zinc-blende SiC, uniaxially strained by +3% along [110] by GLLB-SC -> calculated direct gap E_g,dir 5.238 eV [expt.: unstrained SiC (cubic, F-43m): smallest direct gap 6.0 eV (300 K)]
Ge2SSe, sheet, -1.2% biaxial strain in its plane by HSE06@PBE -> electron affinity χ 3.2 eV